Simulation summary

1. C22H32N12O10Zn [P-1, triclinic]: r²SCAN+rVV10 average QTAIM atomic volume of Zn 8.7 Å3, average QTAIM atomic volume of C 8.4 Å3, average QTAIM atomic volume of O 16.7 Å3, average QTAIM atomic volume of N 13.0 Å3, average QTAIM atomic volume of H 4.4 Å3
2. Ta2VS6 [Cm]: HSE06 computed smallest valence-to-conduction band separation at the same k-point 1.08 eV, computed energy gap including spin-orbit interaction 0.99 eV
3. CsBSe3 [P21/c, monoclinic]: r²SCAN+rVV10 shortest B–Se distance 2.04 Å, shortest Cs–Se distance 3.57 Å
4. ZnGeTeO6 [P312, trigonal]: r²SCAN C11 335 GPa, C12 156 GPa, C13 74.5 GPa, C33 192 GPa, C44 44.2 GPa, C15 12.4 GPa
5. LaY2ScIn4 [R-3m, rhombohedral]: r²SCAN electronic density of states at the Fermi level N(EF) 0.59 per eV per atom
6. BaCaMg2Sn2 [P-3m1, trigonal]: r²SCAN bare Drude plasma energy 1.86 eV, lowest plasmon frequency 11.05 eV, solar absorptance of an opaque sample 54 %, daylight transmittance of a 10 nm film 22 %, width of the photon-energy range with hyperbolic dispersion 0.00 eV, average interband contribution to Im(ε) in the 800–2500 nm range 7.4
7. YMgCu [P-62m]: r²SCAN ΔHf -0.20 eV/atom
8. YHBr3 [P2/c]: r²SCAN+rVV10 mean Bader effective charge QB of Y 2.09 e, mean Bader effective charge QB of H -0.01 e, mean Bader effective charge QB of Br -0.69 e
9. K2PtS15 [Cc, monoclinic]: r²SCAN+rVV10 crystal density 2.80 g/cm3
10. K2AgGeBr6 [P21/c]: r²SCAN+rVV10 shortest Ge–Br distance 2.64 Å, shortest Ag–Br distance 2.74 Å, shortest K–Br distance 3.31 Å
11. NiAlSi [R-3m, rhombohedral]: r²SCAN mean Bader effective charge QB of Ni -2.01 e, mean Bader effective charge QB of Al 1.98 e, mean Bader effective charge QB of Si 0.03 e
12. Sr5Ca4 [I4/mmm]: r²SCAN mean Bader effective charge QB of Sr 0.57 e, mean Bader effective charge QB of Ca -0.68 e
13. Ba7At2Cl12 [P-6]: r²SCAN+rVV10 formation energy relative to the convex hull 0.0 meV atom⁻¹, crystal density 4.58 g/cm3, formation energy per atom including spin-orbit coupling -2.854 eV/atom
14. La2GaAl3 [Pmm2]: r²SCAN bare Drude plasma energy 3.62 eV, smallest eigenvalue of the unscreened plasma frequency tensor 3.11 eV, lowest plasmon frequency 12.64 eV, solar absorptance of an opaque sample 50 %, daylight transmittance of a 10 nm film 27 %, width of the photon-energy range with hyperbolic dispersion 0.00 eV
15. BaTeS2O8 [C2/m]: r²SCAN computed V(∂Eg^dir/∂V) 1.77 eV, hydrostatic bulk modulus 42.6 GPa
16. Mg2ZnIn [P4/mmm, tetragonal]: r²SCAN mean atomic volume 20.1 Å^3/atom